DFT results

Compound & Case & Functional & Remark & Activation energy for reaction out of the adsorbed state from the Arrhenius equation at 250 °C [eV] & log10[k(250 °C)/s⁻¹] for the adsorbed precursor state reacting & lg(k_rev/s⁻¹), T = 250 °C & log10 of the reaction probability per surface collision at 250 °C \\
\hline
amorphous SiO2 surface with an OH density of 4.1 nm⁻² & reaction [C5H8N2]H* + RuO4 → [C5H8N2]ORuO2(OH)* at a full inhibitor layer of 1,3-dimethylimidazol-2-ylidene (bound by IMe + H* → C5H9N2*; 0.7 per nm²), A = 1.45 nm², P = 10 Pa & transition-state theory on optB88-vdW//r²SCAN+rVV10 & not checked against measurements; one patch of a glass that a learned potential made; the slab has a lower form; with estimated vibrations & 1.01 & 1.9 & -6.3 & -8.2 \\